Calculated properties

Compound, Space group, Case, Method, Result
tetragonal K2CuAuCl2Br4, "I4/mmm, no. 139", -, HSE06 hybrid DFT, mean atomic volume 30.8 Å^3/atom
wurtzite zinc selenide, -, "Pd substituting for Zn (PdZn), substitution level 1/18", PBEsol+DMFT, maximum dynamically screened moment of a d shell in the paramagnetic state 0.644 μ_B; maximum instantaneous local moment of a d shell 0.988 μ_B